At the r2SCAN+rVV10 level, polar orthorhombic (Pca21) Hf0.5Zr0.5O2 with Ca on 3.12% of the cation sites and compensating vacancies on 1.56% of the O sites ((111) film at -1% biaxial strain, one quasi-random Zr16Hf15CaO63 cell) (remark: not checked against measurements) shows a lattice constant a of 5.229 Å, a unit-cell edge b of 5.031 Å and a lattice constant c of 5.068 Å. According to r2SCAN+rVV10, perovskite SrTiO3 with 4 Ba for Sr in 8 formula units (one quasi-random cell, (001) film at -2% biaxial strain, space group P42mc, pseudocubic axes a ≤ b) (remark: not checked against measurements; for one orientation of the dopants) has an a of 3.871 Å, a cell parameter along the b axis of 3.871 Å, a lattice parameter c of 4.068 Å, a V_cell/Z of 60.96 Å^3 and an average cation–anion–cation bond angle between linked octahedra of 172.1 deg.